Computed values

At the HSE06 level, orthorhombic AsPTaV (Imm2) (remark: doubtful: it includes the strain energy of another functional's geometry) shows a formation energy of -0.83 eV per atom.
According to G0W0+BSE, tetragonal AsCs2F5 (I4mm) has an exciton binding energy (lowest direct state) of 2.216 eV, a photon energy of the first optically allowed exciton resonance of 5.423 eV and a n(589 nm) with excitonic effects of 1.521.
According to HSE06, trigonal Cd3Hg3S2Se4 (P3m1) has a computed energy band gap of 0.47 eV.
According to PET-OMat-S (machine-learned potential), InMnGaF6 (P312) (-3% biaxial strain in the (0001) plane) (remark: without LO-TO splitting) has a maximum zone-center phonon frequency (no LO-TO splitting) of 474 cm⁻¹.
At the PET-OMAD-S (machine-learned potential) level, rhombohedral Al4In3P7 (R3m) shows an average volume per atom of 22.5 A^3/atom.
At the r2SCAN level, cubic Hg3PtSn8 (Pm-3m) (remark: doubtful) shows a N(E) within ~0.4 eV of EF of 0.538 states/eV per atom.
At the HSE06 level, hexagonal AlTiZn (P-6m2) shows an average volume per atom of 15.4 A^3/atom.
At the PBEsol level, GeSi5N8 (F-43m) shows a min. optical phonon freq. at Γ (imag. as negative) of 282.7 cm⁻¹, a lattice thermal conductivity (κxx + κyy + κzz)/3 at 300 K of 80.92 W/mK and a κl,avg (300 K, no isotope scattering) of 86.40 W/mK.